Calculated properties

Within r2SCAN+rVV10, a free-standing (100) film of 16 cation layers cut from tetragonal (P42/nmc) HfO2 (indexed on a 3.6 × 3.6 × 5.2 Å cell, bare) (remark: not checked against measurements) is found to have an in-plane surface stress τ in the direction of the 5.16 Å cell vector (positive in tension) of -6.56 N/m, a surface stress perpendicular to the 5.16 Å cell edge (tensile positive) of 10.48 N/m and an absolute shear surface stress along the 5.16 Å lattice vector of 0.04 N/m.